{"compound": "ordered Mg0.125Zn0.875Se", "space_group": "F-43m", "system": "B interstitial, atomically ordered alloy, each species in equilibrium with its pure elemental phase", "method": "DFT-HSE06", "remark": "a lower state may be missing; not checked against measurements", "defect formation enthalpy with the Fermi energy at midgap [eV]": 4.00, "stable charge state q at midgap E_F [e]": 1, "ΔE_f(q = +1) with the Fermi energy at the VBM [eV]": 2.75, "ΔE_f(q = 0) with the Fermi energy at the VBM [eV]": 4.71, "ΔE_f(q = -1) with the Fermi energy at the VBM [eV]": 6.99}
{"compound": "gas-phase dissociation Zr(SiMe3)(OMe)3 → Zr(OMe)3 + SiMe3", "method": "r2SCAN-D4//ωB97X-D3(BJ)", "remark": "not checked against measurements", "bond strength (BDE, 0 K) [eV]": 2.32}
{"compound": "amorphous Al2O3 on amorphous InGaZn4O7", "system": "In atom (bonded to 4 O at 2.02 to 2.14 Å and 1 F at 2.10 Å; bonded to the added F; 2.7 Å into the amorphous InGaZn4O7 from the interface) at an O vacancy with added F (charge +1; 1.0 Å into the amorphous InGaZn4O7 from the interface) in a stack", "method": "HSE06 ΔSCF", "remark": "atoms' shifts narrowly missed their lab check; one small model of the interface; includes a wider rearrangement of the stack", "change in the same atom's In 3d binding energy on introducing the defect [eV]": 0.43}
{"compound": "SiHBr2(ads) → SiHBr(ads) + Br(ads) on Si-terminated tetragonal WSi2(112)", "method": "harmonic transition-state theory on optB88-vdW//rev-vdW-DF2", "remark": "the same calculation in rev-vdW-DF2 missed its lab check on barriers; no saddle, as the path falls straight to the products", "log10 of the forward rate constant in s⁻¹ at 200 °C": 9.8, "log10 of the forward rate constant in s⁻¹ at 300 °C": 10.2, "log10 of the forward rate constant in s⁻¹ at 400 °C": 10.5}